We ran r2SCAN with HSE06 band edges on a SrSi/Si (110) stack, with segregated Cl (remark: this method failed its lab check) and found that its Schottky barrier height for electrons is 0.47 eV and its Schottky barrier height for holes is 0.65 eV.
We ran r2SCAN with HSE06 band edges on an α-FeSi2/Ga2AsSb (001) stack (remark: this method failed a lab check: a barrier's change between two contacts on one III–V crystal; this method failed a lab check: a barrier's change between two nitrides or other such compounds on Si or Ge) and found that its Schottky barrier height for electrons is 0.06 eV and its Schottky barrier height for holes is 0.35 eV.